{"compound": "Al2O6W", "space_group": "P-31m", "system": "temperature: 300, grain: 20, mass of: W, mass: 27.0", "method": "Boltzmann equation in r2SCAN, with W's mass set to 27", "κl,avg (T = 300 K, grain size 20 nm, BTE/r2SCAN, mass of one species altered) [W m-1 K-1]": 12.61}
{"compound": "GaGe3O4Sc4 (111) surface", "space_group": "P-42m", "method": "r2SCAN", "surface energy σ [J m-2]": 0.92}